A defect pair of substitutional Ca on the Hf site and substitutional S on the O site in baddeleyite-type hafnium dioxide (charge -1, spin 1/2, on the O site with 3 Hf at a mean 2.08 Å, about C1 symmetry, nucleus: O with 2 Hf at 1.97 to 2.03 Å and 1 Ca at 2.22 Å, 3.11 Å from the atom with the most spin) was studied in DD-PBE0 on HSE06 geometries (remark: this charge is never the stable one), where its isotropic ¹⁷O hyperfine coupling a equals -5.62 MHz, its axial ¹⁷O hyperfine coupling b (A∥ = a + 2b) equals -2.74 MHz, its quadrupole coupling eQVzz/h of ¹⁷O equals -1.11 MHz and its net spin on the atom (in its Voronoi cell) equals 0.018 electrons.
A defect pair of substitutional Sn on the Si site and a H interstitial defect in alpha-quartz silicon dioxide (total spin moment of 0 μB in the +1 charge state and 1 μB in the 0 charge state) was studied in r2SCAN + one-dimensional multiphonon theory with HSE06 coupling (remark: depends on where the coupling is taken; such values missed their lab check badly, and real capture can be far faster), where its direct multiphonon capture cross-section at 300 K (hole capture at charge 0) equals 2.5e-19 cm².
Within DD-r2SCAN, a defect pair of substitutional Li on the Ga site and an O vacancy in beta-gallia (with the Ga site 6-coordinated by O (⟨d⟩ = 2.00 Å) and the O site 3-coordinated by Ga (⟨d⟩ = 1.87 Å), net spin moment 1 μ_B at q = -1, 0 μ_B at q = -2, q = -1 metastable) (remark: one charge is never the lowest (negative U); the host also self-traps holes; such barriers missed their lab check, and real ones can be far lower) is found to have a classical capture barrier from the configuration-coordinate curves (hole capture at charge -2) of 1.18 eV and a Marcus capture barrier (hole capture at charge -2) of 0.62 eV.
A defect pair of substitutional F on the O site and substitutional Zn on the Al site in alpha-aluminium oxide (charge +1, spin 1/2, about C1 symmetry, nucleus: Al with 6 O at 1.85 to 1.95 Å, 1.95 Å from the atom with the most spin) was studied in PBEsol on HSE06 geometries (remark: the isotropic part lacks core polarization), where its isotropic ²⁷Al hyperfine coupling a equals -11.2 MHz and its axial ²⁷Al hyperfine coupling b (A∥ = a + 2b) equals 0.56 MHz.